Compound, System, Functional, Remark, Result
an O vacancy with added 2 F near the interface of Al2O3 on Al0.25Ga0.75N(0001), "0.8 Å into the amorphous Al2O3 from interface 1, the Ga face, (0001), of Al0.25Ga0.75N against Al2O3", HSE, one site in one model; a nearby site is lower; a lower state of another sort isn't counted; a lower structure may be missing; not checked against measurements, "binding energy of 2 F atoms with respect to free atoms, positive for bound, Fermi level at the Al0.25Ga0.75N valence-band edge 5.23 eV; energy gained on binding 2 isolated fluorine atoms, Fermi level at mid-gap of Al0.25Ga0.75N 8.95 eV"
O vacancy with 2 added F atoms near the monoclinic HfO2(001)/amorphous SiO2 interface, "z = 0.6 Å into amorphous SiO2, with z = 0 at interface 1", HSE, one site in one model; not checked against measurements, binding energy (positive if bound) relative to 2 free F atoms (Fermi level at mid-gap of monoclinic HfO2) 8.32 eV; binding energy (positive if bound) relative to 2 free F atoms (Fermi level at the CBM of monoclinic HfO2) 11.50 eV